With r2SCAN meta-GGA, we obtain for a Ga atom (neighbours O at 1.83, 1.88 and 1.96 Å; H at 1.52 Å; nearest metal In at 3.08 Å; 1.52 Å from the defect) at an O vacancy holding two H (charge 0; as two H on metals; the missing O was bonded to 2 In and 1 Ga; nearest metals Ga at 1.8 Å, In at 2.3 Å, Zn at 2.8 Å, In at 2.9 Å and Zn at 3.5 Å) in amorphous InGaZnO4 (cooled at 270 K/ps) (remark: not checked against measurements; a learned potential made the glass; includes a lasting rearrangement of the glass; with the core hole its sign may differ) a Ga 1s binding energy shift in the initial-state approximation, relative to the Ga mean in the pristine film of 0.02 eV and a defect-induced initial-state shift in the Ga 1s binding energy of the same atom of -0.35 eV.